{"compound": "amorphous In-Ga oxide (In:Ga = 1:2)", "system": "O atom (bonded to 2 In and 1 Ga at 1.89 to 2.20 Å), defect-free, quenched sample 1", "method": "LAK on r2SCAN geometries", "remark": "such values missed their lab check; a learned potential made the glass", "¹⁷O quadrupolar coupling constant C_Q [MHz]": 4.94}
{"compound": "3C-SiC", "space_group": "F-43m", "system": "interstitial Mg", "method": "DD-RSH-CAM", "remark": "a further charge may be stable; a lower state may be missing; this method missed its lab check", "highest stable defect charge state [e]": 2, "lowest stable net charge [e]": 0.00}
{"compound": "methylated a-SiO₂ slab modeling SiOCH, bearing 2.8 Si-CH₃ groups and 1.4 OH groups per nm²", "system": "reaction O-H* + HfCp(NMe2)3 → O-Hf(C5H5)(NMe2)2* + HNMe2 (HfCp(NMe2)3 = (cyclopentadienyl)tris(dimethylamido)hafnium), 1.45 nm² periodic slab model", "method": "optB88-vdW//r2SCAN+rVV10", "remark": "not checked against measurements; one patch of a glass that a learned potential made; the slab may have a lower form", "final-state energy with products adsorbed, relative to reactants at infinite separation [eV]": -2.27, "reaction energy to the fully separated products, referenced to the separated reactants [eV]": -1.66, "gaseous product desorption energy [eV]": 0.61}
{"compound": "gas-phase dissociation AlMe(OiPr) → AlMe + OiPr", "method": "B2GP-PLYP-D3(BJ)//ωB97X-D3(BJ)", "remark": "not checked against measurements", "bond dissociation energy at 0 K [eV]": 3.51}
{"compound": "gaseous CuCl(NMe3)", "system": "name: chloro(trimethylamine)copper", "method": "ωB97M-V//ωB97X-D3(BJ)", "remark": "not checked against measurements; the double hybrid and the other functionals disagree", "vertical IE [eV]": 8.62, "adiabatic ionisation energy [eV]": 8.52}
{"compound": "monoclinic HfO2", "space_group": "P21/c", "system": "Li on Hf's site, net spin 1 μB at charge -2 and 0 μB at charge -3", "method": "r²SCAN", "remark": "one charge is never the lowest (negative U); this method missed its lab check", "(−2/−3) level relative to the valence band maximum [eV]": 0.68, "(−2/−3) level's depth below the conduction band minimum [eV]": 3.90}
{"compound": "aqueous acid attack by H₃O⁺ on cluster-modeled SnO₂ (Sn(OH)₃-OSn(OH)₃) with hydrolytic Sn-O bond rupture", "system": "1 further explicit water, etchant at 1 mol/L, hydrolysis", "method": "PBE0-D3(BJ)/SMD//B3LYP-D4", "remark": "this method missed its lab check; the change with temperature is unreliable; the metal has fewer neighbors than in many solids, so may react far more easily than its film; the metal may hold too few waters; with so few waters the separated reactants lie too high, so the etchant seems too reactive; ωB97M-V's barriers on metals are below measured ones; forms with a further bridge, which can be much lower, were left out", "common logarithm of the transition-state theory (TST) rate per bond per second in 1 molar etchant at 80 °C": 8.0, "common logarithm of the transition-state theory (TST) rate per bond per second in 1 molar etchant at 160 °C": 9.0}
{"compound": "Rh", "space_group": "Fm-3m", "system": "Ni on Rh's site", "method": "PBEsol", "remark": "this method missed its lab check", "V_rel [Å³]": -2.5, "strain derivative of the formation energy under tensile biaxial strain in the (111) plane [meV/%]": 69, "formation energy change per unit tensile strain under [100] uniaxial stress [meV/%]": 18}
{"compound": "cubic AlSb", "system": "Zn_Al, using elemental reference phases for the atomic chemical potentials", "method": "rev-vdW-DF2 with HSE06 band edges", "remark": "not checked against measurements", "midgap formation energy [eV]": 0.26, "stable charge state q at midgap E_F [e]": -1}
{"compound": "a 2-atom Cu cluster on Si(111), with one H on each top Si atom", "system": "unreacted with the surface", "method": "r2SCAN+rVV10", "remark": "this method missed its lab check; rests on an intact structure that is metastable against reacting with the surface", "energy of the heaped or upright form less the flat-lying form [eV]": 0.22}
{"compound": "CH₃CNCH₃* → CH₃NCCH₂* + H* step on the Si-terminated IrSi(011) slab (axes b < a < c)", "method": "rev-vdW-DF2", "C–H distance in the transition state, breaking bond [Å]": 1.71, "abs(ν_imag) at the TS, rigid slab [cm^-1]": 572, "net Bader charge on the adsorbate in the activated complex [e]": -0.66, "zero-point vibrational energy correction to the forward reaction barrier [eV]": -0.17}
{"compound": "Rh₂Si (111)", "space_group": "Pnma, No. 62", "system": "outer planes as cut: Rh/Rh/Rh/Rh at depths of 0.0/0.2/0.3/0.5 Å, axes: 5.5 × 3.9 × 7.4 Å", "method": "RPBE//rev-vdW-DF2", "remark": "not checked against measurements", "work function Φ [eV]": 4.37}
{"compound": "threefold-coordinated (sp²) amorphous BN", "system": "one Xe atom, at rest in the deepest energy well of a single cell, centered 2.71 Å from the closest atom of the undisturbed matrix, with a closest contact of 3.07 Å between Xe and N", "method": "r2SCAN+rVV10", "remark": "the glass is a bond-switching model", "highest harmonic frequency of the guest (host atoms fixed) [cm^-1]": 130, "guest harm. vib. freq. (2nd highest, glass fixed) [cm^-1]": 90, "harmonic wavenumber ν̃ of the 3rd highest guest mode in a rigid glass matrix [cm^-1]": 70}
{"compound": "a-InGaZnO₄ (low density, 4.75 g/cc)", "system": "O atom (bonded to 2 Ga and 1 Zn; to 1 In, 2 Ga and 1 Zn without the defect; 2.93 Å from the defect) at an O vacancy (charge 0; the missing O was bonded to 2 In and 1 Zn; nearest metals In at 2.1 Å, In at 2.2 Å, Zn at 2.5 Å, Zn at 2.8 Å and Zn at 3.6 Å)", "method": "r²SCAN", "remark": "not checked against measurements; a learned potential made the glass; with the core hole its sign may differ", "initial-state chemical shift of the O 1s binding energy from its mean in the defect-free film [eV]": 0.03, "change in the atom's initial-state O 1s binding energy on introducing the defect [eV]": -0.62}
{"compound": "reaction SiH₄* + F* → SiH₃* + HF* on the W(110) surface", "method": "RPBE//rev-vdW-DF2", "remark": "not checked against measurements", "ΔE of reaction with adsorbates at infinite separation [eV]": 1.08}
{"compound": "gaseous HONO", "system": "name: nitrous acid", "method": "ωB97M-V//ωB97X-D3(BJ)", "energy change of the cation on relaxation from the neutral geometry [eV]": -0.74}
{"compound": "Al(CH₃)₃F* → Al(CH₃)₃* + F* on Al/Rh-terminated RhAl(110)", "method": "RPBE//rev-vdW-DF2", "remark": "only an estimate, as no saddle converged", "activation energy (E_a) relative to the adsorbed reactant state [eV]": 0.26}
{"compound": "elementary step Rh(CH₂CHCH₂)₃* → Rh(CH₂CHCH₂)₂(CH₂CCH₂)* + H* on the Si-terminated (011) surface of MnP-type RhSi (axes b < a < c)", "method": "rev-vdW-DF2", "remark": "this method missed its lab check", "activation energy (E_a) relative to the adsorbed reactant state [eV]": 0.85, "E_TS − E(gas-phase reactant) [eV]": -0.43}
{"compound": "amorphous In-Ga-Zn-O (In:Ga:Zn = 4:2:3)", "system": "Zn atom (bonded to 5 O; 3.33 Å from the defect) at interstitial H (charge -1; as H on metal; nearest metals Ga at 1.6 Å, Zn at 2.0 Å, In at 2.7 Å, Zn at 3.0 Å and Zn at 3.3 Å)", "method": "r²SCAN", "remark": "such values missed their lab check; a learned potential made the glass; usually not the lowest form at this charge", "⁶⁷Zn quadrupolar coupling constant C_Q [MHz]": -22.5, "quadrupole asymmetry parameter η": 0.45}
{"compound": "Mo", "space_group": "Im3̄m, No. 229", "system": "hydrogen hopping between interstitial positions", "method": "r2SCAN+rVV10 on rescaled r2SCAN geometries", "remark": "the same calculation in r2SCAN missed its lab check on activation energies", "migration barrier for 3D diffusion without ZPE correction [eV]": 0.17, "3D diffusion barrier with r2SCAN zero-point correction [eV]": 0.13}
{"compound": "Au", "space_group": "Fm-3m", "system": "free-standing 0.99 nm diameter [111] nanowire, 31 atoms per repeat", "method": "r²SCAN", "fractional coordination loss 1 − ⟨Z⟩/Z_bulk of the ideal cut (neighbors within 3.5 Å) [%]": 29, "share of atoms with fewer nearest neighbours than in the bulk (ideal cut) [%]": 77}
{"compound": "parallel heterobilayer of PtS₂ on GaS with AbbA BcA stacking", "system": "registry given bottom first, anions in caps, strained to a shared lattice constant a", "method": "rev-vdW-DF2", "remark": "not checked against measurements", "VBM relative to the vacuum level above [eV]": -6.244, "conduction band edge with respect to the vacuum level above the slab [eV]": -4.812}
{"compound": "Ti(N(CH3)2)Cl adsorbed on Si-terminated C54-TiSi2(111)", "method": "rev-vdW-DF2", "d_min(Ti–Si), adsorbate Ti to surface Si [Å]": 2.56, "shortest Ti-Ti bond length at the adsorbate/surface interface [Å]": 2.82, "d_min(N–Si), adsorbate N to surface Si [Å]": 1.85, "d_Ti–N of the adsorbed species [Å]": 2.21, "d_C–N of the adsorbed species [Å]": 1.48, "d_Ti–Cl of the adsorbed species [Å]": 2.26}
{"compound": "bare Pt(111) slab", "system": "reaction Mo(PhEt)2 → Mo(PhEt)* + PhEt* (Mo(PhEt)2 = bis(ethylbenzene)molybdenum), 1.07 nm² periodic slab model", "method": "rev-vdW-DF2//r2SCAN+rVV10", "remark": "r2SCAN+rVV10 missed its lab check on barriers; a structure isn't fully relaxed; from a constrained structure, not a true saddle; its electronic state is in doubt", "transition-state energy relative to the separated reactants [eV]": -2.26}
{"compound": "gas-phase reaction ZrCp2(OMe)2 → ZrCp2(OMe) + OMe", "method": "CCSD(T)//PBE0-D3(BJ)", "remark": "not checked against measurements", "BDE at 298 K [kJ/mol]": 395.2}
{"compound": "the aqueous cleavage of the Si-C bond of SiF3-CH3 (a cluster model of a low-k organosilicate) by HF2⁻", "system": "no further explicit waters, etchant at 1 mol/L, associative path", "method": "LC-ωPBE-D3(BJ)/SMD//B3LYP-D4", "remark": "this method missed its lab check; with so few waters the separated reactants lie too high, so the etchant seems too reactive", "Gibbs free energy of the reactant complex relative to the separated reactants at 25 °C [kJ/mol]": 29.0, "ΔG of the adduct intermediate with respect to the separate reactants at 25 °C [kJ/mol]": -0.9, "Gibbs energy of the second transition state relative to the separated reactants (Si-F forms, Si-C breaks and H transfer, 25 °C) [kJ/mol]": 112.5, "relative free energy of the product complex (PC) at 25 °C, with the sum of the isolated reactants set to zero [kJ/mol]": -118.8}
{"compound": "amorphous In-Ga-Zn-O (In:Ga:Zn = 5:1:3)", "system": "O atom (bonded to 1 Ga and 2 Zn at 1.86 to 1.94 Å), pristine structure from quench run 2", "method": "HSE06 on r2SCAN geometries", "remark": "such values missed their lab check; a learned potential made the glass", "¹⁷O quadrupolar coupling constant C_Q [MHz]": 5.25}
{"compound": "[Sr(H₃SiO₄)(H₂O)₆]+ (solvent: water)", "system": "dodecahedral, singlet, ligand bound by 1 O and 1 OH, protonated at O ×2 and coordinated O; ligand, in any protonation state: silicate", "method": "ωB97M-V/SMD//B3LYP-D4 with 12 explicit outer waters", "total IAO charge of the explicit outer hydration shell [e]": 0.43}
{"compound": "amorphous In-Ga-Zn-O (In:Ga:Zn = 2:1:3)", "system": "O atom (bonded to 2 In, 1 Ga and 1 Zn; to 1 In, 1 Ga and 1 Zn without the defect; 2.69 Å from the defect) at an O vacancy (charge +2; the missing O was bonded to 2 In, 1 Ga and 1 Zn; nearest metals In at 2.2 Å, Ga at 2.3 Å, In at 2.3 Å, Zn at 2.9 Å and Zn at 3.4 Å)", "method": "LAK on r2SCAN geometries", "remark": "such values missed their lab check; a learned potential made the glass; includes a lasting rearrangement of the glass", "¹⁷O quadrupolar coupling constant C_Q [MHz]": 1.34}
{"compound": "interstitial O in amorphous Ga-Zn-O with an Ga/Zn atomic ratio of 2/1", "system": "site whose q = 0 relaxed structure is a peroxide, cation distances 1.94 Å (Ga) and 1.96 Å (Ga) for one O, 1.89 Å (Ga) and 2.33 Å (Zn) for the other", "method": "HISS", "remark": "a learned potential made the glass; not checked against measurements, and a related check on crystals missed; a single hole may be bound too weakly; one site in one model", "(0/−1) level's depth below the conduction band minimum [eV]": 2.05, "(−1/−2) level's depth below the conduction band minimum [eV]": 2.18, "(0/−1) level relative to the valence band maximum [eV]": 1.75, "(−1/−2) level relative to the valence band maximum [eV]": 1.61}
{"compound": "β-Ga₂O₃ (010), clean surface", "system": "reaction GaCl3(NH3)* + 3 H* (on O) → Ga vacancy holding 3 H + GaCl3(NH3)(g) at a top Ga atom (originally bonded to 3 O), in-plane supercell area: 1.37 nm2", "method": "HSE06-D3(BJ)//r2SCAN+rVV10", "remark": "not checked against measurements; a state may be metastable; the surface is metastable, as it has a lower form", "energy required for desorption of the etch product [eV]": 3.23}
{"compound": "subsurface interstitial H under the Ni-terminated δ-Ni2Si(100) surface", "system": "axes b < a < c, 1.9 H atoms/nm², most stable site up to 2.15 Å deep", "method": "rev-vdW-DF2", "remark": "this method missed its lab check on pure metals", "energy relative to adsorbed H [eV]": 0.84}